Computed values

compound, symmetry, case, theory, remark, result
A15 V3Ge, Pm-3n, "Cd substituting for Ge, 1 in 8", HSE06, -, DOS near E_F (about ±0.4 eV) 0.781 states/eV per atom
rhombohedral YZrHCl, R3m, "Bi_Y center, site fraction 1/7", LDA, -, DOS near E_F (about ±0.4 eV) 0.669 states/eV per atom
hexagonal HfCo6As4, P-6m2, -, r²SCAN, -, DOS near E_F (about ±0.4 eV) 0.710 states/eV per atom
tetragonal La2Rh4ZnGa3, P-4m2, -, r²SCAN, -, DOS near E_F (about ±0.4 eV) 0.464 states/eV per atom
TaW2MoAs6, Cm, "neutral Ta-on-As antisite (next to 1 As, 1 Mo, 2 Ta and 1 W), 30-atom cell", r²SCAN, -, DOS near E_F (about ±0.4 eV) 0.386 states/eV per atom
monoclinic CaY2Rh9, C2/m, -, r²SCAN, -, DOS near E_F (about ±0.4 eV) 0.952 states/eV per atom
orthorhombic ordered Sc2Zn3Si0.5Ge0.5, Fmm2, -, PBEsol, -, DOS near E_F (about ±0.4 eV) 0.547 states/eV per atom; Γ-point frequency of the computational cell's topmost phonon branch 336.0 cm⁻¹
tetragonal HfPd14Ag, P4/mmm, "V_Pd[0] center (site 1 of 5), 32-atom simulation cell", r²SCAN, -, DOS near E_F (about ±0.4 eV) 1.006 states/eV per atom
SrAg4, I4/mmm, "neutral Ag vacancy (8-fold site), 25-atom cell", PBEsol, -, DOS near E_F (about ±0.4 eV) 0.358 states/eV per atom
orthorhombic CaTi2O4, Cmcm, "Ga_Ti center, site fraction 1/12", PBEsol, -, DOS near E_F (about ±0.4 eV) 0.404 states/eV per atom
ZrCr6Ge6, P6/mmm, -, r²SCAN, -, DOS near E_F (about ±0.4 eV) 0.730 states/eV per atom
triclinic Sc8CuC4, P-1, -, r²SCAN, -, DOS near E_F (about ±0.4 eV) 0.718 states/eV per atom
tetragonal Ti5PdSb2, I4/mcm, -, PBEsol, -, DOS near E_F (about ±0.4 eV) 1.206 states/eV per atom; isotropic shear modulus μ (Hill approximation) 40.72 GPa; Young's modulus (Voigt–Reuss–Hill average) 111.0 GPa; C11 244.7 GPa; C12 101.8 GPa; C13 74.39 GPa
trigonal ordered Cs0.5Na0.5CdSb, P-3m1, "Bi_Sb center, site fraction 1/8", PBEsol, -, DOS near E_F (about ±0.4 eV) 0.129 states/eV per atom
trigonal Hf5Mo5Ge6, P321, "V_Mo[0] center (13-fold site), 32-atom simulation cell", HSE06, -, DOS near E_F (about ±0.4 eV) 0.439 states/eV per atom
rhombohedral V7Mo, R-3m, "Ta_Mo center, site fraction 1/4", HSE06, doubtful: it relaxed to a cell whose proportions differ from the given one's by over 8%, DOS near E_F (about ±0.4 eV) 1.000 states/eV per atom